Computed values

When Sc₆Al₂N [No. 225] (element: H) is calculated with DFT-r2SCAN, the avg. E_bind per interstitial H atom is 0.82 eV, the volume expansion upon H insertion is -0.3 % and the energy above competing phases after full H insertion is 73 meV per atom.